{"formula": "Zr3Mn3Ge2Si", "case": "(10-10) film, about 11 Å thick (on the ordered crystal's own axes)", "xc": "DFT (PBEsol)", "N(E) within ~0.2 eV of EF [states/eV per atom]": 0.862, "near-EF spin polarization [%]": -20.03, "largest single-site spin moment (m_max) [Bohr magnetons]": 2.764}
{"formula": "GaCoZr4(101) slab", "sg": "P4/mcc", "case": "4.1 Å film", "xc": "DFT (PBEsol)", "WF [eV]": 3.71}